When ZrVGe (No. 139) is calculated with r2SCAN, the formation energy from the elements is -0.76 eV atom⁻¹.
When CaMg2Sb2 (P-3m1) is calculated with DD-r2SCANH with spin-orbit coupling, the minimum direct energy gap less the fundamental gap with the dielectric-dependent hybrid DD-r²SCANH is 0.84 eV.
When InTiNbO6 (No. 102) is calculated with HSE06, the calculated energy band gap is 3.73 eV.
When SrZnGeO4 (No. 82) is calculated with r2SCAN (remark: without LO-TO splitting), the highest phonon wavenumber at q = 0 (without LO–TO splitting) is 768 cm⁻¹.
We ran r2SCAN on Mg2ZnIn (Fm-3m) and found that its volume per atom is 20.1 Å³ per atom.
We ran HSE06 on BaSrSnO4 (No. 107) and found that its volume per atom is 15.6 Å³ per atom.
When Ca5Sb2As6 (No. 12) is calculated with r2SCAN, the volume per atom is 27.1 Å³ per atom.
We ran r2SCAN+rVV10 on hexagonal lithium iodate and found that its formation energy from the elements is -1.05 eV atom⁻¹. In experiments on LiIO3 (P63), the formation enthalpy is -503 kJ/mol (298 K).
When YCo2Al2C (No. 123) is calculated with r2SCAN, the volume per atom is 13.7 Å³ per atom.
When Mg2Hg (I41/amd) is calculated with r2SCAN, the density is 6.65 g/cm^3, the E_compound − E_competing phases is 63 meV per atom, the atomisation energy per atom is 1.46 eV atom⁻¹ and the total DOS at the Fermi energy is 0.34 per eV per atom.
We ran r2SCAN on CsK2As6P5 (No. 1) and found that its density is 3.06 g/cm^3, its E_compound − E_competing phases is 43 meV per atom and its atomisation energy per atom is 2.95 eV atom⁻¹.
We ran r2SCAN on CuBe2AlB2 (No. 115) and found that its ρph(300 K) along the best-conducting direction (r2SCAN) is 7.17 micro-ohm cm, its ρ_max/ρ_min over crystal directions in r2SCAN is 1.4, its r2SCAN electron-phonon resistivity at 77 K in the Ziman approximation is 0.46 micro-ohm cm, its relative temperature coefficient of the electron-phonon resistivity, d(ln ρ)/dT, at 300 K is 0.494 % per K, its Drude momentum relaxation time at T = 300 K calculated with r²SCAN is 12.5 fs and its r2SCAN plasma frequency is 7.02 eV.